DFT results

formula	system	method	remark	indium-115 quadrupolar coupling C_Q [MHz]
amorphous In-Zn-O with In:Zn = 2:1	In atom (bonded to 5 O at 2.08 to 2.33 Å), melt-quench model no. 4, without defects	HSE06 on r2SCAN geometries	such values missed their lab check, which had only other elements; a learned potential made the glass; the sign means little, as η is near 1	153